Computed values

We ran transition-state theory on HSE06-D3(BJ)//r2SCAN+rVV10 on the reaction O-H* + Hf(NMe2)4 → O-Hf(NMe2)3* + HNMe2 (Hf(NMe2)4 = tetrakis(dimethylamido)hafnium) at a full inhibitor layer of 1-octanethiol (bound by OctSH + OH* → C8H17S* + H2O; 4.2 per nm²), less one molecule per cell, on a-HfO2 with an OH site density of 6.7 sites/nm² (1.19 nm² surface unit cell, gas-phase pressure of 10 Pa) (remark: not checked against measurements; an unconfirmed saddle; one patch of a glass that a learned potential made; with estimated vibrations) and found that its base-10 logarithm of the unimolecular rate constant from the adsorbed state in s⁻¹ at 250 °C is -7.9.
When the reaction O-H* + Mn(iPr-amd)2 → O-Mn(iPr-amd)* + HiPr-amd (Mn(iPr-amd)2 = bis(N,N'-diisopropylacetamidinato)manganese) at a full inhibitor layer of (dimethylamino)trimethylsilane (bound by SiMe3(NMe2) + H* → SiC3H9* + C2H7N; 2.8 per nm²) on amorphous SiO2 with 4.1 OH per nm² (1.45 nm² cell, gas at 10 Pa) is calculated with transition-state theory on ωB97M-V//r2SCAN+rVV10 (remark: not checked against measurements; a higher saddle may lie on the way; one patch of a glass that a learned potential made; the slab has a lower form; with estimated vibrations), the log10 of the net turnover frequency in s⁻¹ at 150 °C, neglecting competing reactions is -28.2, the log10 of the net turnover frequency in s⁻¹ at 250 °C, neglecting competing reactions is -24.1 and the log10 of the net turnover frequency in s⁻¹ at 350 °C, neglecting competing reactions is -21.3.
When tricarbonyl(trimethylenemethane)ruthenium adsorbed on a full inhibitor layer of CF3C2H4SH (bound by CF3C2H4SH → C3H4SF3* + ½ H2; 5.6 per nm²), less one molecule per cell, on clean TiN(100) surface (1.78 nm² surface unit cell, gas-phase pressure of 10 Pa) is calculated with transition-state theory on optB88-vdW//r2SCAN+rVV10 (remark: not checked against measurements; its electronic state is in doubt; with estimated vibrations), the log10(θ) at adsorption-desorption equilibrium for the intact molecule, 250 °C, reactions ignored is -7.0.
When HfCl4 adsorbed on a full inhibitor layer of butanoic acid (bound by nPrCOOH → C4H7O2* + ½ H2; 6.1 per nm²), less one molecule per cell, on clean Cu(111) surface (in-plane cell area 1.48 nm²) is calculated with r2SCAN+rVV10 (remark: not checked against measurements; it binds more strongly between the inhibitors), the ΔE_ads for the molecularly adsorbed state (negative = stable) is -0.35 eV.
When H2 adsorbed on a full inhibitor layer of diethyl sulfide (bound by Et2S → C2H5S* + C2H5*; 2.5 per nm²) on bare Ru(0001) (1.57 nm² cell) is calculated with r2SCAN+rVV10 (remark: a bond of the adsorbed molecule is much longer than in the gas; the reference surface relaxed to a lower form), the difference in cell dipole moment, after minus before adsorption (positive if its positive end points outward) is 0.03 e Å, the adsorption-induced work function change is -0.04 eV, the shift in the adsorption energy due to zero-point vibrations is 0.08 eV and the entropy change on adsorption (harmonic approximation, 250 °C, 1 bar) is -106 J/(mol K).
When the reaction ZrCp(NMe2)3 → C11H22N3Zr* + H* (by C-H scission; ZrCp(NMe2)3 = (cyclopentadienyl)tris(dimethylamido)zirconium) at a full inhibitor layer of (dimethylamino)trimethylsilane (bound by SiMe3(NMe2) → SiC5H14N* + ½ H2; 2.0 per nm²), less one molecule per cell, on bare W(110) (1.48 nm² cell) is calculated with r2SCAN+rVV10 (remark: an unconfirmed saddle), the Bader charge of the reacting W atom at the transition state is 0.18 e, the Bader charge of the reacting C atom at the transition state is 0.11 e and the Bader charge of the reacting H atom at the transition state is -0.13 e.